Relaxed structures from a DFT study of Ti substituting for Cu at the coincidence interface of Al-terminated θ-CuAl2(001) with Ti(0001)

They can include metastable forms and reference structures, such as a clean host or a free molecule. Learned potentials proposed many of the starting structures, and made any amorphous part.

A slab (Al60Cu29Ti61, net moment 6.5 μB), relaxed in r2SCAN with the first 33 atoms held:
150
Lattice="6.0007 6.0007 0 -12.0015 6.0007 0 0 0 32.61" pbc="T T F"
Ti -7.492 8.605 13.248
Ti 0.922 6.165 13.272
Ti -0.301 1.353 13.446
Ti -3.84 4.972 13.382
Ti 3.599 5.186 13.503
Ti -0.138 8.637 13.491
Ti -2.746 9.723 13.536
Ti -0.957 4.064 13.693
Ti -9.323 6.45 13.74
Ti -4.796 7.582 13.754
Ti 1.766 3.114 14.02
Ti -6.548 5.341 14.112
Ti -2.065 6.854 14.126
Ti -3.009 1.9 14.181
Ti -5.499 10.45 14.173
Cu -2.578 4.207 15.581
Cu 0.561 7.338 15.555
Cu -8.02 9.751 15.587
Al -4.906 3.702 15.719
Cu -11.01 6.674 15.705
Al -6.831 7.6 15.739
Al 1.985 5.353 15.826
Al -0.518 2.738 15.978
Al -9.131 5.097 15.972
Al 4.624 6.164 15.962
Al -4.099 6.186 16.127
Cu -3.94 8.69 16.074
Al -1.425 8.85 16.081
Al -0.828 5.589 16.41
Cu -6.556 5.29 16.787
Al -9.556 8.259 16.788
Al -5.887 10.033 16.922
Al -3.26 1.994 16.977
Ti -2.145 5.583 6.496
Ti -7.032 4.197 6.624
Ti 2.479 6.782 6.649
Ti 1.301 1.802 6.702
Ti 0.71 4.711 6.694
Ti 5.413 5.877 6.683
Ti -7.88 7.082 6.691
Ti -3.022 8.3 6.705
Ti -5.91 8.977 6.738
Ti -3.983 3.599 6.791
Ti -1.339 2.507 7.04
Ti -9.727 4.93 7.023
Ti 3.452 3.722 7.109
Ti -0.16 7.314 7.094
Ti -4.887 6.176 7.162
Ti -5.76 3.297 8.896
Ti -1.033 4.473 8.864
Ti 3.784 5.668 8.858
Ti -6.854 5.792 8.935
Ti -3.251 2.196 9.023
Ti 1.504 3.342 8.955
Ti -9.429 6.829 8.951
Ti -2.106 6.994 8.964
Ti -4.585 8.094 8.999
Ti -5.668 10.605 8.951
Ti 1.143 6.02 9.185
Ti -2.453 9.676 9.191
Ti -0.112 1.258 9.265
Ti -7.253 8.429 9.251
Ti -3.655 4.855 9.351
Ti 3.295 3.899 11.036
Ti -0.28 7.498 10.977
Ti -1.498 2.718 11.231
Ti -9.885 5.051 11.228
Ti -5.095 6.324 11.203
Ti -6.714 4.166 11.438
Ti 2.925 6.588 11.382
Ti 0.684 4.221 11.472
Ti -1.815 5.382 11.462
Ti -7.739 6.628 11.468
Ti -10.267 7.713 11.486
Ti -5.461 8.986 11.487
Ti -6.547 11.444 11.51
Ti -4.182 3.031 11.553
Ti -2.933 7.879 11.586
Cu 3.392 4.493 17.824
Cu -5.545 7.41 17.838
Cu 0.273 1.409 17.899
Cu -2.706 4.456 17.916
Cu 0.344 7.36 17.905
Cu -2.447 10.118 17.96
Al -9.596 6.298 18.862
Al -7.695 8.324 18.952
Al -1.639 2.421 19.146
Al -4.677 3.404 19.128
Al 1.297 3.471 19.066
Al -3.658 6.401 19.139
Al -4.557 9.346 19.106
Al -6.574 5.344 19.222
Al -0.645 5.362 19.177
Al 2.405 6.422 19.171
Al -1.677 8.212 19.205
Al -6.559 11.341 19.155
Cu 3.379 4.38 20.242
Cu 0.398 1.383 20.279
Cu -8.63 4.37 20.289
Cu -2.66 4.388 20.33
Cu -5.682 7.432 20.298
Cu 0.375 7.386 20.314
Al -7.694 6.443 21.442
Al -9.587 8.392 21.42
Al -4.69 11.315 21.384
Al -3.597 2.356 21.517
Al -6.595 3.45 21.509
Al -0.594 3.434 21.52
Al 1.284 5.341 21.516
Al -4.709 5.365 21.519
Al -1.687 6.416 21.525
Al 4.323 6.463 21.463
Al -3.593 8.297 21.507
Al -6.617 9.458 21.476
Cu 0.4 1.385 22.712
Cu -8.654 4.347 22.671
Cu -2.65 4.379 22.74
Cu 3.333 4.447 22.671
Cu -5.677 7.398 22.727
Cu 0.338 7.408 22.702
Al -9.419 6.505 23.49
Al 5.341 5.401 23.846
Al 2.399 6.513 23.834
Al -4.75 9.467 23.754
Al -1.59 2.336 23.919
Al 1.351 3.43 23.918
Al -4.765 3.507 23.866
Al -6.707 5.401 23.927
Al -0.585 5.351 23.896
Al -3.648 6.451 23.895
Al -1.749 8.36 23.869
Al -7.645 8.559 23.91
Cu 0.268 7.5 25.145
Cu -2.638 4.396 25.197
Cu -8.91 4.518 25.196
Cu 3.334 4.545 25.152
Cu -5.826 7.43 25.243
Ti 0.844 1.101 25.375
Al -8.335 6.771 25.964
Al -3.638 2.337 26.099
Al -0.476 3.415 26.134
Al -6.704 3.615 26.099
Al -4.741 5.339 26.147
Al -1.726 6.463 26.149
Al -3.604 8.25 26.094
Al 1.286 5.57 26.168
Al 4.337 6.621 26.153
Al -5.233 10.607 26.247
Al 2.157 3.008 26.624
Al -7.192 9.044 26.645

A slab (Al60Cu29Ti61, net moment 7.9 μB), relaxed in r2SCAN with the first 33 atoms held:
150
Lattice="6.0007 6.0007 0 -12.0015 6.0007 0 0 0 32.61" pbc="T T F"
Ti -7.492 8.605 13.248
Ti 0.922 6.165 13.272
Ti -0.301 1.353 13.446
Ti -3.84 4.972 13.382
Ti 3.599 5.186 13.503
Ti -0.138 8.637 13.491
Ti -2.746 9.723 13.536
Ti -0.957 4.064 13.693
Ti -9.323 6.45 13.74
Ti -4.796 7.582 13.754
Ti 1.766 3.114 14.02
Ti -6.548 5.341 14.112
Ti -2.065 6.854 14.126
Ti -3.009 1.9 14.181
Ti -5.499 10.45 14.173
Cu -2.578 4.207 15.581
Cu 0.561 7.338 15.555
Cu -8.02 9.751 15.587
Al -4.906 3.702 15.719
Cu -11.01 6.674 15.705
Al -6.831 7.6 15.739
Al 1.985 5.353 15.826
Al -0.518 2.738 15.978
Al -9.131 5.097 15.972
Al 4.624 6.164 15.962
Al -4.099 6.186 16.127
Cu -3.94 8.69 16.074
Al -1.425 8.85 16.081
Al -0.828 5.589 16.41
Cu -6.556 5.29 16.787
Al -9.556 8.259 16.788
Al -5.887 10.033 16.922
Al -3.26 1.994 16.977
Ti -9.759 5.042 4.976
Ti 1.415 1.668 6.584
Ti -4.295 3.475 6.602
Ti -7.153 4.311 6.569
Ti 0.607 4.614 6.636
Ti 5.58 5.839 6.647
Ti 2.582 6.639 6.593
Ti -7.911 7.018 6.641
Ti -2.295 5.324 6.711
Ti -2.997 8.357 6.678
Ti -5.794 9.124 6.696
Ti -1.262 2.502 7.012
Ti 3.47 3.746 7.109
Ti -4.948 6.192 7.112
Ti -0.17 7.345 7.082
Ti -9.75 4.945 7.328
Ti -3.259 2.236 8.888
Ti -5.805 3.299 8.89
Ti 1.526 3.359 8.909
Ti -0.99 4.441 8.932
Ti 3.836 5.718 8.868
Ti -2.101 6.954 8.944
Ti -6.878 5.787 8.966
Ti -9.379 6.909 9.046
Ti -4.581 8.081 8.977
Ti 1.175 6.028 9.11
Ti -5.708 10.588 9.085
Ti -0.047 1.253 9.246
Ti -3.676 4.853 9.284
Ti -7.221 8.427 9.268
Ti -2.44 9.601 9.319
Ti 3.313 3.921 11.006
Ti -0.276 7.476 10.951
Ti -1.503 2.696 11.214
Ti -9.875 5.09 11.204
Ti -5.082 6.316 11.188
Ti -6.688 4.156 11.448
Ti 2.916 6.599 11.365
Ti 1.746 1.746 11.513
Ti -4.174 3.037 11.504
Ti 0.683 4.239 11.453
Ti -1.822 5.365 11.474
Ti 5.458 5.457 11.544
Ti -7.715 6.631 11.503
Ti -5.435 8.987 11.511
Ti -2.921 7.844 11.596
Cu 3.396 4.49 17.811
Cu -5.535 7.425 17.825
Cu 0.262 1.411 17.888
Cu -2.712 4.449 17.914
Cu 0.311 7.401 17.9
Cu -2.45 10.146 17.99
Al -9.612 6.31 18.859
Al -7.685 8.32 18.941
Al -1.669 2.403 19.143
Al -4.704 3.427 19.116
Al 1.279 3.482 19.05
Al -3.664 6.409 19.116
Al 2.367 6.401 19.133
Al -4.549 9.358 19.109
Al -6.605 5.392 19.235
Al -0.656 5.387 19.166
Al -1.695 8.242 19.241
Al -6.548 11.338 19.159
Cu 3.373 4.375 20.215
Cu 0.381 1.392 20.251
Cu -8.653 4.412 20.346
Cu -2.672 4.397 20.321
Cu -5.669 7.439 20.277
Cu 0.369 7.401 20.31
Al -9.614 8.373 21.431
Al -6.617 9.451 21.449
Al -3.605 2.358 21.514
Al -6.607 3.453 21.538
Al -0.607 3.461 21.497
Al 1.302 5.344 21.474
Al -10.686 5.368 21.477
Al -4.715 5.37 21.509
Al -1.704 6.448 21.522
Al 4.298 6.447 21.452
Al -7.716 6.468 21.52
Al -3.602 8.348 21.537
Cu 0.342 1.404 22.654
Cu -8.666 4.413 22.74
Cu -2.657 4.406 22.726
Cu 3.347 4.412 22.668
Cu -5.654 7.409 22.688
Cu 0.339 7.412 22.706
Al -7.752 8.358 23.747
Al -6.613 11.336 23.749
Al 1.318 3.461 23.757
Al 2.427 6.458 23.755
Al -1.67 2.351 23.872
Al -4.703 3.451 23.898
Al -6.616 5.38 23.894
Al -0.582 5.368 23.866
Al -9.658 6.462 23.886
Al -3.606 6.464 23.872
Al -1.703 8.368 23.897
Al -4.729 9.447 23.867
Cu 0.333 1.399 25.141
Cu -8.697 4.449 25.221
Cu -2.626 4.365 25.198
Cu -5.688 7.446 25.158
Cu 0.364 7.382 25.172
Al -0.398 3.578 26.044
Al 1.577 5.327 26.047
Al -3.476 2.163 26.055
Al 2.366 2.582 26.082
Al -6.562 3.503 26.131
Al -4.728 5.361 26.128
Al 4.29 6.208 26.054
Al -1.738 6.481 26.118
Al -7.835 6.652 26.059
Al -3.581 8.314 26.113
Al -6.914 9.481 26.051
Al -4.932 11.224 26.054

A slab (Al60Cu29Ti61, net moment 11.9 μB), relaxed in r2SCAN with the first 33 atoms held:
150
Lattice="6.0007 6.0007 0 -12.0015 6.0007 0 0 0 32.61" pbc="T T F"
Ti -7.492 8.605 13.248
Ti 0.922 6.165 13.272
Ti -0.301 1.353 13.446
Ti -3.84 4.972 13.382
Ti 3.599 5.186 13.503
Ti -0.138 8.637 13.491
Ti -2.746 9.723 13.536
Ti -0.957 4.064 13.693
Ti -9.323 6.45 13.74
Ti -4.796 7.582 13.754
Ti 1.766 3.114 14.02
Ti -6.548 5.341 14.112
Ti -2.065 6.854 14.126
Ti -3.009 1.9 14.181
Ti -5.499 10.45 14.173
Cu -2.578 4.207 15.581
Cu 0.561 7.338 15.555
Cu -8.02 9.751 15.587
Al -4.906 3.702 15.719
Cu -11.01 6.674 15.705
Al -6.831 7.6 15.739
Al 1.985 5.353 15.826
Al -0.518 2.738 15.978
Al -9.131 5.097 15.972
Al 4.624 6.164 15.962
Al -4.099 6.186 16.127
Cu -3.94 8.69 16.074
Al -1.425 8.85 16.081
Al -0.828 5.589 16.41
Cu -6.556 5.29 16.787
Al -9.556 8.259 16.788
Al -5.887 10.033 16.922
Al -3.26 1.994 16.977
Ti 5.226 5.964 4.88
Ti 1.238 1.677 6.597
Ti -7.133 4.169 6.631
Ti 0.561 4.596 6.62
Ti 2.631 6.504 6.64
Ti -5.923 9.014 6.63
Ti -4.185 3.39 6.696
Ti 3.42 3.807 6.693
Ti -2.301 5.357 6.677
Ti -7.875 7.078 6.69
Ti -3.063 8.238 6.688
Ti -1.364 2.424 6.831
Ti -3.847 10.922 6.753
Ti -4.965 6.037 6.872
Ti -0.186 7.295 7.015
Ti 5.415 5.757 7.128
Ti 1.645 3.314 8.803
Ti -3.201 2.147 8.916
Ti -5.864 3.195 8.872
Ti -1.066 4.314 8.87
Ti -6.802 5.81 8.853
Ti -9.512 6.634 8.866
Ti -2.089 6.959 8.925
Ti -4.728 7.858 8.852
Ti 3.671 5.439 9.008
Ti -7.439 8.613 9.036
Ti 1.042 6.029 9.107
Ti -2.621 9.718 9.065
Ti -5.413 10.511 9.063
Ti -3.771 4.863 9.192
Ti -0.242 1.396 9.336
Ti -0.346 7.438 11.04
Ti 3.235 3.817 11.197
Ti -5.127 6.232 11.303
Ti 1.652 1.672 11.432
Ti -1.607 2.67 11.369
Ti -6.84 4.146 11.373
Ti 0.614 4.212 11.384
Ti -9.894 4.994 11.387
Ti -1.917 5.343 11.409
Ti 2.807 6.574 11.351
Ti -7.769 6.682 11.391
Ti -5.583 8.924 11.384
Ti -4.268 3.066 11.457
Ti 5.403 5.457 11.483
Ti -3.001 7.877 11.53
Cu 3.395 4.489 17.811
Cu -5.535 7.421 17.824
Cu 0.26 1.407 17.888
Cu -2.713 4.447 17.914
Cu 0.316 7.393 17.901
Cu -2.452 10.144 17.989
Al -9.613 6.308 18.858
Al -7.685 8.319 18.939
Al -1.668 2.401 19.143
Al -4.704 3.422 19.117
Al 1.279 3.477 19.052
Al -3.661 6.408 19.117
Al 2.371 6.399 19.136
Al -4.55 9.355 19.109
Al -6.604 5.386 19.235
Al -0.655 5.383 19.166
Al -1.692 8.241 19.238
Al -6.55 11.335 19.16
Cu 3.372 4.371 20.215
Cu 0.381 1.388 20.251
Cu -8.654 4.409 20.344
Cu -2.672 4.394 20.321
Cu -5.669 7.434 20.275
Cu 0.369 7.397 20.311
Al -9.614 8.369 21.432
Al -6.617 9.447 21.449
Al -3.605 2.354 21.514
Al -6.607 3.449 21.538
Al -0.608 3.457 21.497
Al 1.302 5.34 21.474
Al -10.686 5.364 21.476
Al -4.716 5.365 21.508
Al -1.703 6.444 21.522
Al 4.298 6.443 21.453
Al -7.716 6.465 21.518
Al -3.602 8.344 21.535
Cu 0.342 1.4 22.654
Cu -8.667 4.409 22.738
Cu -2.657 4.402 22.726
Cu 3.346 4.408 22.668
Cu -5.654 7.405 22.686
Cu 0.339 7.408 22.707
Al -7.752 8.353 23.747
Al -6.613 11.332 23.749
Al 1.318 3.456 23.757
Al 2.427 6.454 23.755
Al -1.67 2.347 23.872
Al -4.703 3.447 23.898
Al -6.616 5.375 23.892
Al -0.582 5.363 23.866
Al -9.658 6.457 23.886
Al -3.606 6.46 23.871
Al -1.703 8.364 23.896
Al -4.73 9.442 23.865
Cu 0.332 1.394 25.142
Cu -8.698 4.445 25.219
Cu -2.625 4.361 25.198
Cu -5.688 7.441 25.156
Cu 0.364 7.379 25.172
Al -0.398 3.573 26.044
Al 1.577 5.322 26.046
Al -3.476 2.159 26.055
Al 2.368 2.576 26.08
Al -6.562 3.5 26.129
Al -4.727 5.358 26.126
Al 4.289 6.203 26.053
Al -1.739 6.478 26.117
Al -7.833 6.646 26.058
Al -3.582 8.31 26.112
Al -6.913 9.476 26.05
Al -4.933 11.219 26.054

A slab (Al60Cu30Ti60, net moment 14.8 μB), relaxed in r2SCAN with the first 33 atoms held:
150
Lattice="6.0007 6.0007 0 -12.0015 6.0007 0 0 0 32.61" pbc="T T F"
Ti -7.492 8.605 13.248
Ti 0.922 6.165 13.272
Ti -0.301 1.353 13.446
Ti -3.84 4.972 13.382
Ti 3.599 5.186 13.503
Ti -0.138 8.637 13.491
Ti -2.746 9.723 13.536
Ti -0.957 4.064 13.693
Ti -9.323 6.45 13.74
Ti -4.796 7.582 13.754
Ti 1.766 3.114 14.02
Ti -6.548 5.341 14.112
Ti -2.065 6.854 14.126
Ti -3.009 1.9 14.181
Ti -5.499 10.45 14.173
Cu -2.578 4.207 15.581
Cu 0.561 7.338 15.555
Cu -8.02 9.751 15.587
Al -4.906 3.702 15.719
Cu -11.01 6.674 15.705
Al -6.831 7.6 15.739
Al 1.985 5.353 15.826
Al -0.518 2.738 15.978
Al -9.131 5.097 15.972
Al 4.624 6.164 15.962
Al -4.099 6.186 16.127
Cu -3.94 8.69 16.074
Al -1.425 8.85 16.081
Al -0.828 5.589 16.41
Cu -6.556 5.29 16.787
Al -9.556 8.259 16.788
Al -5.887 10.033 16.922
Al -3.26 1.994 16.977
Ti 2.507 6.64 6.648
Ti 1.296 1.776 6.7
Ti -4.205 3.488 6.725
Ti -7.117 4.212 6.668
Ti 0.586 4.658 6.68
Ti -2.296 5.413 6.697
Ti 5.415 5.863 6.709
Ti -7.819 7.072 6.726
Ti -3.019 8.281 6.718
Ti -5.908 8.998 6.72
Ti -1.374 2.516 6.968
Ti 3.432 3.716 6.994
Ti -9.768 4.918 6.954
Ti -4.939 6.113 7.012
Ti -0.185 7.333 7.102
Ti -3.268 2.199 8.947
Ti -5.834 3.264 8.92
Ti 1.535 3.357 8.916
Ti -1.046 4.414 8.916
Ti 3.773 5.632 8.871
Ti -6.84 5.798 8.933
Ti -9.45 6.785 8.926
Ti -4.649 8.012 8.938
Ti -5.634 10.604 8.95
Ti -2.107 6.977 8.972
Ti -0.148 1.293 9.216
Ti 1.108 6.03 9.165
Ti -7.314 8.469 9.214
Ti -2.537 9.685 9.171
Ti -3.717 4.866 9.29
Ti -0.308 7.468 11.008
Ti 3.273 3.89 11.076
Ti -1.533 2.681 11.27
Ti -9.904 5.043 11.288
Ti -5.112 6.295 11.252
Ti -6.767 4.158 11.425
Ti 0.652 4.223 11.446
Ti -7.761 6.647 11.448
Ti 2.886 6.581 11.358
Ti -5.496 8.972 11.447
Ti 1.699 1.709 11.463
Ti -4.212 3.045 11.509
Ti -1.862 5.36 11.458
Ti 5.434 5.46 11.486
Ti -2.96 7.874 11.57
Cu 3.398 4.487 17.822
Cu -5.544 7.425 17.824
Cu 0.266 1.407 17.89
Cu -2.717 4.456 17.905
Cu 0.334 7.374 17.902
Cu -2.448 10.14 17.982
Al -9.605 6.312 18.86
Al -7.692 8.317 18.952
Al -1.66 2.41 19.134
Al -4.707 3.424 19.105
Al 1.292 3.475 19.063
Al -3.661 6.419 19.105
Al 2.393 6.408 19.148
Al -4.551 9.359 19.105
Al -6.598 5.391 19.228
Al -0.645 5.373 19.163
Al -1.683 8.231 19.22
Al -6.548 11.335 19.164
Cu 3.378 4.374 20.235
Cu 0.384 1.388 20.255
Cu -8.647 4.409 20.324
Cu -2.673 4.399 20.296
Cu -5.668 7.442 20.278
Cu 0.377 7.393 20.31
Al -9.616 8.375 21.446
Al -3.598 2.357 21.491
Al -6.6 3.444 21.512
Al -0.606 3.459 21.479
Al 1.303 5.345 21.487
Al -10.675 5.369 21.465
Al -4.714 5.375 21.483
Al -1.692 6.447 21.504
Al 4.311 6.444 21.464
Al -7.715 6.472 21.502
Al -3.605 8.347 21.523
Al -6.612 9.447 21.464
Cu 0.347 1.403 22.656
Cu -8.652 4.404 22.707
Cu -2.663 4.415 22.686
Cu 3.351 4.412 22.662
Cu -5.66 7.416 22.695
Cu 0.355 7.402 22.712
Al -1.711 2.35 23.829
Al 1.305 3.45 23.832
Al -9.603 6.466 23.848
Al -6.599 11.353 23.833
Al -4.712 3.465 23.862
Al -0.598 5.349 23.86
Al -6.603 5.369 23.868
Al -3.6 6.474 23.857
Al 2.403 6.451 23.858
Al -7.712 8.369 23.854
Al -1.696 8.358 23.884
Al -4.708 9.467 23.868
Cu 0.348 1.404 25.111
Cu -2.657 4.41 25.131
Cu 3.345 4.409 25.137
Cu -8.655 4.409 25.164
Cu -5.662 7.424 25.157
Cu 0.355 7.404 25.169
Al -3.547 2.319 26.079
Al -6.55 3.512 26.1
Al -0.592 3.462 26.081
Al 1.249 5.289 26.079
Al -4.722 5.353 26.099
Al -7.755 6.51 26.092
Al -1.733 6.476 26.104
Al 4.284 6.482 26.079
Al -9.599 8.343 26.1
Al -3.568 8.315 26.1
Al -6.574 9.518 26.091
Al -4.732 11.344 26.094

A slab (Al60Cu29Ti61, net moment 16.7 μB), relaxed in r2SCAN with the first 33 atoms held:
150
Lattice="6.0007 6.0007 0 -12.0015 6.0007 0 0 0 32.61" pbc="T T F"
Ti -7.492 8.605 13.248
Ti 0.922 6.165 13.272
Ti -0.301 1.353 13.446
Ti -3.84 4.972 13.382
Ti 3.599 5.186 13.503
Ti -0.138 8.637 13.491
Ti -2.746 9.723 13.536
Ti -0.957 4.064 13.693
Ti -9.323 6.45 13.74
Ti -4.796 7.582 13.754
Ti 1.766 3.114 14.02
Ti -6.548 5.341 14.112
Ti -2.065 6.854 14.126
Ti -3.009 1.9 14.181
Ti -5.499 10.45 14.173
Cu -2.578 4.207 15.581
Cu 0.561 7.338 15.555
Cu -8.02 9.751 15.587
Al -4.906 3.702 15.719
Cu -11.01 6.674 15.705
Al -6.831 7.6 15.739
Al 1.985 5.353 15.826
Al -0.518 2.738 15.978
Al -9.131 5.097 15.972
Al 4.624 6.164 15.962
Al -4.099 6.186 16.127
Cu -3.94 8.69 16.074
Al -1.425 8.85 16.081
Al -0.828 5.589 16.41
Cu -6.556 5.29 16.787
Al -9.556 8.259 16.788
Al -5.887 10.033 16.922
Al -3.26 1.994 16.977
Ti 2.457 6.561 4.882
Ti -4.144 3.222 6.636
Ti 0.644 4.587 6.583
Ti 5.335 5.755 6.63
Ti 1.268 1.699 6.714
Ti -1.462 2.41 6.656
Ti 3.387 3.723 6.658
Ti -7.052 4.031 6.701
Ti -2.296 5.261 6.682
Ti -4.994 6.026 6.731
Ti -7.827 6.959 6.685
Ti -0.112 7.178 6.651
Ti -3.014 8.136 6.695
Ti -5.9 8.908 6.725
Ti -3.765 10.865 6.733
Ti 2.565 6.486 7.151
Ti 1.704 3.376 8.829
Ti -1.027 4.139 8.809
Ti -1.904 6.951 8.845
Ti 0.173 8.9 8.822
Ti -6.72 5.735 8.861
Ti -9.487 6.581 8.877
Ti -4.682 7.755 8.87
Ti -5.467 10.587 8.864
Ti -0.367 1.331 9.02
Ti -3.91 4.92 9.04
Ti 3.857 5.227 8.987
Ti -7.465 8.487 9.038
Ti -2.677 9.707 9.041
Ti -3.07 2.294 9.055
Ti 0.837 6.057 9.197
Ti 3.224 3.754 11.23
Ti -0.428 7.378 11.206
Ti -2.017 5.266 11.33
Ti -5.163 6.208 11.342
Ti 2.767 6.536 11.276
Ti 1.579 1.645 11.407
Ti -1.58 2.591 11.404
Ti -4.301 3.092 11.438
Ti -6.912 4.121 11.353
Ti 0.588 4.2 11.385
Ti 5.387 5.487 11.424
Ti -7.813 6.664 11.377
Ti -5.617 8.93 11.353
Ti -3.943 10.968 11.397
Ti -3.049 7.859 11.516
Cu 3.396 4.491 17.811
Cu -5.534 7.421 17.824
Cu 0.26 1.407 17.887
Cu -2.713 4.447 17.914
Cu 0.316 7.394 17.901
Cu -2.452 10.144 17.988
Al -9.612 6.309 18.857
Al -7.684 8.319 18.938
Al -1.667 2.402 19.143
Al -4.704 3.422 19.118
Al 1.279 3.479 19.051
Al -3.661 6.408 19.118
Al 2.372 6.4 19.136
Al -4.55 9.355 19.108
Al -6.604 5.385 19.235
Al -0.656 5.384 19.166
Al -1.691 8.241 19.238
Al -6.549 11.335 19.16
Cu 3.373 4.371 20.215
Cu 0.381 1.388 20.251
Cu -8.654 4.409 20.344
Cu -2.672 4.394 20.321
Cu -5.669 7.434 20.275
Cu 0.37 7.397 20.311
Al -9.614 8.369 21.431
Al -6.617 9.447 21.449
Al -3.605 2.354 21.514
Al -6.607 3.449 21.538
Al -0.607 3.457 21.497
Al 1.302 5.34 21.473
Al -10.686 5.364 21.476
Al -4.716 5.365 21.507
Al -1.703 6.444 21.522
Al 4.299 6.443 21.452
Al -7.716 6.465 21.518
Al -3.602 8.344 21.535
Cu 0.342 1.4 22.653
Cu -8.667 4.409 22.738
Cu -2.657 4.402 22.726
Cu 3.347 4.408 22.668
Cu -5.654 7.405 22.686
Cu 0.339 7.408 22.707
Al -7.752 8.353 23.746
Al -6.613 11.332 23.748
Al 1.318 3.456 23.757
Al 2.428 6.455 23.755
Al -1.67 2.347 23.872
Al -4.703 3.447 23.898
Al -6.616 5.375 23.892
Al -0.582 5.363 23.866
Al -9.658 6.457 23.885
Al -3.605 6.46 23.87
Al -1.702 8.364 23.896
Al -4.73 9.443 23.865
Cu 0.333 1.394 25.141
Cu -8.697 4.445 25.219
Cu -2.625 4.361 25.198
Cu -5.688 7.441 25.155
Cu 0.365 7.378 25.172
Al -0.398 3.573 26.044
Al 1.578 5.321 26.045
Al -6.913 9.476 26.05
Al -3.475 2.158 26.055
Al 2.367 2.575 26.08
Al -6.562 3.5 26.129
Al -4.727 5.357 26.126
Al 4.291 6.204 26.054
Al -1.739 6.478 26.116
Al -7.833 6.646 26.058
Al -3.582 8.31 26.112
Al -4.932 11.219 26.054

A slab (Al60Cu30Ti60, net moment 19.1 μB), relaxed in r2SCAN with the first 33 atoms held:
150
Lattice="6.0007 6.0007 0 -12.0015 6.0007 0 0 0 32.61" pbc="T T F"
Ti -7.492 8.605 13.248
Ti 0.922 6.165 13.272
Ti -0.301 1.353 13.446
Ti -3.84 4.972 13.382
Ti 3.599 5.186 13.503
Ti -0.138 8.637 13.491
Ti -2.746 9.723 13.536
Ti -0.957 4.064 13.693
Ti -9.323 6.45 13.74
Ti -4.796 7.582 13.754
Ti 1.766 3.114 14.02
Ti -6.548 5.341 14.112
Ti -2.065 6.854 14.126
Ti -3.009 1.9 14.181
Ti -5.499 10.45 14.173
Cu -2.578 4.207 15.581
Cu 0.561 7.338 15.555
Cu -8.02 9.751 15.587
Al -4.906 3.702 15.719
Cu -11.01 6.674 15.705
Al -6.831 7.6 15.739
Al 1.985 5.353 15.826
Al -0.518 2.738 15.978
Al -9.131 5.097 15.972
Al 4.624 6.164 15.962
Al -4.099 6.186 16.127
Cu -3.94 8.69 16.074
Al -1.425 8.85 16.081
Al -0.828 5.589 16.41
Cu -6.556 5.29 16.787
Al -9.556 8.259 16.788
Al -5.887 10.033 16.922
Al -3.26 1.994 16.977
Ti 1.29 1.77 6.702
Ti -4.21 3.483 6.731
Ti -7.113 4.212 6.681
Ti 0.585 4.65 6.696
Ti -2.314 5.394 6.724
Ti 5.412 5.865 6.709
Ti 2.497 6.614 6.666
Ti -7.823 7.068 6.731
Ti -3.014 8.264 6.729
Ti -5.905 8.998 6.726
Ti -1.367 2.508 6.962
Ti 3.436 3.706 6.995
Ti -9.772 4.911 6.952
Ti -4.955 6.115 7.002
Ti -0.178 7.312 7.017
Ti -3.26 2.199 8.939
Ti -5.852 3.24 8.897
Ti 1.539 3.352 8.916
Ti -1.052 4.398 8.917
Ti 3.773 5.622 8.873
Ti -6.842 5.792 8.943
Ti -9.454 6.779 8.926
Ti -4.651 8.003 8.943
Ti -2.091 6.98 8.955
Ti -5.635 10.604 8.952
Ti -0.154 1.294 9.222
Ti 1.096 6.033 9.153
Ti -7.315 8.465 9.224
Ti -2.556 9.693 9.175
Ti -3.735 4.871 9.276
Ti -0.311 7.462 11.02
Ti 3.268 3.888 11.082
Ti -1.539 2.677 11.281
Ti -9.91 5.042 11.297
Ti -5.117 6.292 11.258
Ti -6.772 4.152 11.419
Ti 0.647 4.224 11.442
Ti 2.876 6.58 11.352
Ti -5.498 8.97 11.447
Ti 1.694 1.708 11.462
Ti -4.217 3.047 11.498
Ti -1.872 5.356 11.451
Ti 5.428 5.459 11.485
Ti -7.765 6.645 11.45
Ti -2.963 7.872 11.566
Cu 3.397 4.488 17.821
Cu -5.543 7.425 17.824
Cu 0.265 1.408 17.89
Cu -2.718 4.455 17.905
Cu 0.332 7.377 17.901
Cu -2.449 10.141 17.983
Al -9.604 6.313 18.861
Al -7.692 8.319 18.95
Al -1.661 2.41 19.135
Al -4.708 3.425 19.105
Al 1.29 3.476 19.061
Al -3.661 6.419 19.106
Al 2.391 6.408 19.147
Al -4.552 9.36 19.105
Al -6.599 5.392 19.228
Al -0.646 5.374 19.163
Al -1.685 8.232 19.22
Al -6.548 11.336 19.164
Cu 3.377 4.375 20.233
Cu 0.383 1.389 20.256
Cu -8.648 4.409 20.325
Cu -2.674 4.399 20.296
Cu -5.668 7.442 20.277
Cu 0.376 7.394 20.309
Al -9.617 8.375 21.444
Al -3.6 2.358 21.491
Al -6.601 3.446 21.512
Al -0.607 3.459 21.48
Al 1.301 5.345 21.485
Al -10.675 5.37 21.466
Al -4.715 5.375 21.483
Al -1.693 6.447 21.504
Al 4.311 6.445 21.463
Al -7.715 6.472 21.502
Al -3.605 8.348 21.523
Al -6.612 9.448 21.462
Cu 0.347 1.404 22.658
Cu -8.654 4.406 22.709
Cu -2.664 4.414 22.687
Cu 3.35 4.413 22.658
Cu -5.66 7.416 22.694
Cu 0.354 7.403 22.711
Al -1.71 2.351 23.833
Al 1.305 3.451 23.831
Al -7.713 8.368 23.849
Al -6.601 11.352 23.832
Al -4.712 3.465 23.863
Al -6.604 5.369 23.869
Al -0.597 5.351 23.86
Al -9.605 6.466 23.852
Al -3.601 6.474 23.857
Al 2.403 6.453 23.852
Al -1.698 8.359 23.884
Al -4.71 9.466 23.868
Cu 0.347 1.405 25.114
Cu -2.656 4.409 25.134
Cu 3.345 4.41 25.129
Cu -8.658 4.411 25.167
Cu -5.662 7.422 25.155
Cu 0.353 7.406 25.167
Al -3.548 2.315 26.078
Al -6.552 3.514 26.101
Al -0.581 3.472 26.077
Al 1.258 5.3 26.08
Al -4.723 5.352 26.1
Al -7.755 6.513 26.092
Al -1.734 6.476 26.104
Al 4.283 6.478 26.079
Al -9.598 8.347 26.1
Al -3.569 8.315 26.1
Al -6.585 9.508 26.092
Al -4.744 11.336 26.09
